orthorhombic ordered TiIn0.5Al1.5 in Cmmm; r²SCAN; E_f -0.36 eV atom⁻¹